Computed values

Within r2SCAN+rVV10, lone cadmium adatom on suspended monolayer 1H-MoTe₂ with a molybdenum monovacancy (in its adsorbed configuration) is found to have an atoms-in-molecules (AIM) charge on Cd of 0.23 e, a Hirshfeld atomic spin moment, Cd of 0.11 μ_B, a net spin moment of 4 μ_B and a minimum Cd–Te distance of 2.98 Å.